DFT results

According to HSE06 ΔSCF on r2SCAN+rVV10 geometries, a Cl atom (in Cl3V; bonded to V) of the adsorbed product of the step O-H* + VCl4 → O-VCl3* + HCl on α-cristobalite SiO2(101) with 4.9 single silanols per nm² (coverage 0.61 per nm²) (remark: not checked against measurements; the product may have lower forms) has an EB(Cl 2p3/2) − EB(Cl 2p3/2, Cl bonded to H in HCl gas) of -3.16 eV. At the transition-state theory with Eckart tunneling on PW6B95-D3(BJ)//ωB97X-D3(BJ) level, the gas-phase conversion of Ti(OH)₃Br to Ti(OH)₄ via protonolysis by H₂O with release of HBr (remark: the same calculation in ωB97M-V missed its lab check on rates) shows a log10 of the bimolecular rate constant in cm³/(molecule·s) at 100 °C (high-pressure limit) of -17.0, a log10 of the bimolecular rate constant in cm³/(molecule·s) at 200 °C (high-pressure limit) of -16.3, a log10 of the bimolecular rate constant in cm³/(molecule·s) at 300 °C (high-pressure limit) of -15.9 and a log10 of the bimolecular rate constant in cm³/(molecule·s) at 400 °C (high-pressure limit) of -15.5. At the TASK on r2SCAN geometries level, MgZnO2 (Pmc21) with Sb on 3.12% of the Mg sites (6.6×10²⁰ cm⁻³) (ordered alloy, periodic array of neutral dopants, at the undoped r2SCAN lattice, no spin-orbit coupling) (remark: the same calculation in HSE06 missed its lab check) shows an εF − εv of 4.353 eV and an increase in the optical absorption threshold energy of 0.580 eV. According to r2SCAN+rVV10, a surface F atom (bonded to 2 Hf; 1.4 Å below the adsorbate-free surface's top heavy atom) beside intact adsorbed Hf(NEtMe)4 on HfO₂(1̄11) (monoclinic, fluorinated, F coverage 18.3 nm⁻²) (coverage 0.76 per nm²) (remark: the surface is metastable, as it has a lower form; a bond of the surface opens) has a d_min(F–Hf) of 2.04 angstrom and a F-Hf bond length (max) of 2.16 angstrom. According to HSE06, the Cd(Si) defect in hafnon (hafnium orthosilicate) (with the pure elements as reservoirs) (remark: not checked against measurements) has a defect formation energy E^f for a mid-gap Fermi level of 8.89 eV, a thermodynamically stable charge state at EF = E_VBM + Eg/2 of -2 e, an energy of formation for net charge +2 with the electron chemical potential at the VBM of 9.03 eV, an energy of formation for net charge +1 with the electron chemical potential at the VBM of 9.90 eV, an energy of formation for net charge -1 with the electron chemical potential at the VBM of 14.03 eV and an energy of formation for net charge -2 with the electron chemical potential at the VBM of 16.13 eV. According to BEEF-vdW on rev-vdW-DF2 geometries, an ordered monolayer of the amine C6H7N (R-NH2 → RNH2*, R = phenyl) on Cu(100) (clean surface) (4.51 molecules per nm², 2 per cell) (remark: this kind of calculation missed its lab check; such changes were mostly too negative; not every molecule is bonded to the surface) has a work function change upon coating of -1.22 eV. According to HSE06, S(C)–Cᵢ in 4H-silicon carbide (on the hexagonal site of C, net spin 0 μB at charge +2 and 1 μB at charge +1) (remark: it has rearranged away from the named sites; the pair isn't bound at some charges) has a ΔQ in the one-dimensional configuration coordinate diagram (+2/+1) of 3.50 amu^½ Å and a largest atomic displacement between the +2 and +1 charge states of 0.42 angstrom. According to PBE0-D3(BJ)/SMD//B3LYP-D4, the aqueous cleavage of the Si-O bond of Si(OH)-O at a corner of the cube Si8O12, whose other corners bear H (a cluster model of SiO2) by HF with H3O⁺ (3 further explicit waters, etchant at 1 mol/L, its parts already together, associative path) (remark: this method missed its lab check) has a G_rel of the reactant complex (RC) at 25 °C, with the infinitely separated reactants set to zero of 27.0 kJ/mol, a Gibbs free energy of the first transition state (Si-F bond formation and H transfer) relative to the separated reactants at 25 °C of 78.2 kJ/mol, a Gibbs free energy of the intermediate (adduct) relative to the separated reactants at 25 °C of 68.8 kJ/mol and a G_rel of the product complex (25 °C, reference: infinitely separated reactants) of 8.9 kJ/mol. According to PW6B95-D3(BJ)//ωB97X-D3(BJ), the O-atom transfer CoCl₂(g) + N₂O(g) → CoOCl₂(g) + N₂(g) (remark: the same calculation in ωB97M-V missed its lab check on transition metals' reaction enthalpies) has a ΔH_rxn at 298 K of 44.4 kJ/mol. At the harmonic transition-state theory on r2SCAN+rVV10//rev-vdW-DF2 level, the reaction Ir(EtCp)(CO)2* → Ir(CO)2* + (EtCp)* on Ir(111) precovered with 7.4 O per nm² (1.61 nm² cell) (remark: the same calculation in rev-vdW-DF2 missed its lab check on clean surfaces' barriers; may be too fast, as any rise to the separated fragments isn't counted) shows a log10 of the forward rate coefficient in s⁻¹ at 200 °C of 9.2, a log10 of the forward rate coefficient in s⁻¹ at 300 °C of 9.9, a log10 of the forward rate coefficient in s⁻¹ at 400 °C of 10.5 and a log10(reaction probability per collision from the gas) at 300 °C, site blocking by the layer ignored of 0.0. At the r2SCAN on HSE06 geometries level, Sn(Ga)–Hᵢ in gallium(III) nitride (GaN) (charge +1, spin 1/2, about Cs symmetry, nucleus: Sn with 3 N at 2.07 to 2.08 Å, part of the defect and with the most spin) (remark: this charge is never the stable one; the isotropic part lacks core polarization) shows a ¹¹⁹Sn isotropic hyperfine parameter of -11559 MHz and an anisotropic ¹¹⁹Sn hyperfine coupling constant b (A∥ = a + 2b) of -285 MHz. According to r2SCAN+rVV10, an α-In2Se3-type monolayer of AlInSe2Te (Se-Al-Te-In-Se from the bottom) (the polar form is the one with its fourfold metal below, in a form that is polar, but stacked as AbBaC, on its own relaxed lattice) (remark: not checked against measurements) has a relative energy with respect to the polar structure of -17.55 meV per 5-atom cell. According to r2SCAN+rVV10, HfCp(NMe2)3 adsorbed on bare β-Mo2N(001) (coverage 0.69 per nm², intact) (remark: partly dissociated, with a bond stretched by over 18%; the surface is metastable, as it has a lower form) has a maximum change in C–C bond length upon adsorption of 0.089 angstrom. According to PBEsol on HSE06 geometries, the Ni(Zr) defect in baddeleyite (zirconium dioxide) (charge -1, spin 1/2, about C1 symmetry, nucleus: Zr with 7 O at 2.05 to 2.30 Å, 3.8 Å from the atom with the most spin) (remark: hardly checked against measurements for such a metal; the isotropic part is numerically unsure by about 3 MHz; the isotropic part lacks core polarization) has an isotropic component of the ⁹¹Zr hyperfine tensor of 0.85 MHz. At the rev-vdW-DF2 level, an ordered monolayer of the alcohol C4H10O (R-OH → RO* + H*, R = butyl, H* on a surface anion) on pristine (110) surface of rutile SnO₂ (3.11 molecules per nm², 2 per cell) (remark: sensitive to the slab's thickness) shows a number of gauche defects in the chains of 0 per cell, a mean number of adsorbate–substrate bonds of 1 per molecule and a mean bond length between adsorbate O and surface Sn of 2.07 angstrom. At the RPBE//r2SCAN+rVV10 level, the reaction 1/2 Cl2(g) → Cl(surface) on In₀.₅Ga₀.₅As (110) surface, bare before adsorption, with 16.5 × 10¹⁴ Cl atoms/cm² adsorbed (1.46 nm² cell) (remark: r2SCAN+rVV10 missed its lab check on metals; a rebuilt layer, which a real surface needn't reach; the alloy is an ordered stand-in) shows an average ΔE of reaction over the coverage range from zero to the present coverage of -1.12 eV and a coverage-averaged reaction energy, 12.3 nm⁻² → this coverage of -0.60 eV. According to transition-state theory on r2SCAN+rVV10, a single Pt adatom at a B step (with a triangular microfacet) of Al(111) (remark: this method missed its lab check on barriers; the adatom is metastable, as it's lower once it enters or rearranges the surface; the prefactor is assumed, and may be tenfold off) has a step-edge diffusion hop rate per path along the lower side of the step at 25 °C of 500 s⁻¹, a step-edge diffusion hop rate per path along the lower side of the step at 100 °C of 44000 s⁻¹, a step-edge diffusion hop rate per path along the lower side of the step at 250 °C of 7e+06 s⁻¹ and a step-edge diffusion hop rate per path along the lower side of the step at 400 °C of 1.2e+08 s⁻¹. At the HSE06 on r2SCAN geometries level, an O atom (bonded to 2 In and 2 Ga; 3.41 Å from the defect) at an O vacancy holding one H (charge +1; as H on metal; the missing O was bonded to 2 In and 2 Ga; nearest metals In at 1.9 Å, Ga at 2.0 Å, In at 2.1 Å, Ga at 2.9 Å and Ga at 3.6 Å) in a-In-Ga-O (cation ratio In:Ga = 2:1) (remark: such values missed their lab check; a learned potential made the glass; includes a lasting rearrangement of the glass) shows a C_Q(¹⁷O) of -3.23 MHz. At the RPBE on rescaled rev-vdW-DF2 geometries level, O in-diffusion at Si-terminated IrSi(011) (axes b < a < c, the most weakly bound atom of an adsorbed layer of 5.1 O atoms/nm² (4 per cell), with the others left on the surface, from its most stable site on the surface to that up to 2.15 Å deep) (remark: not checked against measurements; the layer reconstructs the surface, and other reconstructions may be lower; metastable, as a structure with a displaced host atom lies lower; a whole plane shifted sideways, so it may depend on the slab's size; the saddle leads to a state with another adatom moved) shows an overall activation energy (no ZPE) of 1.36 eV. According to r2SCAN+rVV10, the etch step HCl(g) → Cl (on 2 Sr) + H (on 1 OH), with the surface's Sr-O parted (HCl splitting its H-Cl bond, starting over Sr and O) on hydroxylated tetragonal SrTiO3(001), SrO-ended, with 3.3 OH that bridge two Sr and 3.3 lattice OH per nm² (1.21 nm² cell) (remark: not checked against measurements; the surface is metastable, as it has a lower form) has a reaction energy from the separated reactants to the product of -1.73 eV and an energy of the lowest-lying product found for the same dissociation relative to the separated reactants (connectivity may differ from that written) of -2.18 eV. At the DD-r2SCAN level, the Taᵢ defect in alpha-aluminum oxide (net spin 1 μB at charge +2 and 2 μB at charge +1) (remark: one charge is never the lowest (negative U)) shows a ΔQ in the one-dimensional configuration coordinate diagram (+2/+1) of 1.43 amu^½ Å and a largest atomic displacement between the +2 and +1 charge states of 0.12 angstrom. At the r2SCAN+rVV10 level, an F atom (bonded to 3 Pd of the surface; one of 2 alike) of reacted ClF3 (split into Cl (on Pd) and 3 × F (on Pd)) on adsorbate-free Pd (111) facet (coverage 0.95 per nm²) (remark: other products may be lower) shows a d_min(F_ads–Pd_surf) of 2.16 angstrom, a d_max(F–Pd_surf) of 2.34 angstrom and a height relative to the topmost heavy atom of the surface before adsorption of 1.5 angstrom. According to rev-vdW-DF2//r2SCAN+rVV10, the etch step *YF + HCl(g) → *YF-Cl + H (on 1 O), where Cl is shared with Y and Y (HCl splitting its H-Cl bond) on fluorinated (111) surface of bixbyite Y₂O₃ bearing 3.1 bridging fluorine atoms per square nanometer (at a site with one Y that starts bonded to O at 2.21, O at 2.27, O at 2.30, O at 2.32, O at 2.34 and F at 2.40 Å, 1.94 nm² cell) (remark: not checked against measurements) has a reaction energy from separated reactants to product of -1.72 eV. At the r2SCAN+rVV10//rev-vdW-DF2 level, the elementary step CH₃CCH* → CH₂CCH* + H* at the Al/Ru-terminated (110) surface of RuAl (remark: the same calculation in rev-vdW-DF2 missed its lab check; the slab's lower magnetic state isn't used) shows a forward activation barrier from the adsorbed reactant of 0.85 eV and a TS energy vs. gas-phase reactant of -2.50 eV.